compound, symmetry, case, method, result
Hg2Zn5S7, R3m, -, PBEsol, mean atomic volume 20.8 A^3/atom
CaMnO2, P4/mmm, spins 90° spiral, HSE06, highest spin magnetic moment among all atomic sites 3.427 μB
HfZr5C3N3, Cm, -, LDA, DOS near EF (about ±0.4 eV) 0.304 states/eV per atom
KCN, Cc, at 1.5 GPa, DD-PBE0, calculated energy band gap 9.55 eV
Nb3WTi2C6, P-3m1, -, PET-OMAD-S (machine-learned potential), single-crystal elastic constant C44 176.3 GPa; polycrystalline Poisson's ratio ν (Hill average) 0.273; longitudinal sound speed in the polycrystalline material 7.469 km s⁻¹; polycrystalline transverse sound velocity 4.173 km s⁻¹; Debye temperature from elastic constants 631.1 K
C2N2S2Se, Pnma, at 1 GPa, SCAN+rVV10, calculated energy band gap 2.29 eV
Pb4Sn2SeTe5, P3m1, -, LDA, formation energy per atom -0.35 eV/atom
Pt4Zr4CN, C2/m, -, PBEsol, mean bond length between the Pt site and its 3 nearest neighbours 2.253 Å
C22H12N2O2S, P-1, -, HSE06+D3(BJ), calculated energy band gap 1.56 eV
CaMgSb, I4/mmm, -1% uniaxial strain along [001], r²SCAN+rVV10, DOS near EF (about ±0.2 eV) 0.211 states/eV per atom
CsCrTe2, R3m, -, LDA, harmonic mean of the directional hole effective masses 0.257 m_e; highest spin magnetic moment among all atomic sites 2.797 μB; magnetocrystalline anisotropy energy (positive for an easy axis) 0.066 meV per atom; magnetocrystalline anisotropy constant K (K > 0 for an easy axis) 0.356 MJ/m³; orbital magnetic moment μL of the most magnetic species 0.049 μB
C11H24Cl6Ga2Te2, P-1, -, r²SCAN+D3(BJ), mean atomic volume 13.0 A^3/atom
Zr10CrW, P-1, +1.6% biaxial strain in the (001) plane, SOGGA, DOS near EF (about ±0.4 eV) 1.418 states/eV per atom
FrKLaAgCl6, F-43m, -, RS-DDH, strong-absorption edge at α = 10 × 10⁴ cm⁻¹ 7.290 eV; reflectance at 589 nm 5.681 %; refractive index at a wavelength of 589 nm 1.626; extinction coefficient at 589 nm 0.000; refractive index at a wavelength of 193 nm 1.840; extinction coefficient at 193 nm 0.000
Fe7Pt2Co5, P4/mmm, -, SevenNet-0 (machine-learned potential), mean atomic volume 12.0 A^3/atom
CsVSb, P4/nmm, -, PBEsol, DOS near EF (about ±0.2 eV) 1.122 states/eV per atom; highest spin magnetic moment among all atomic sites 0.697 μB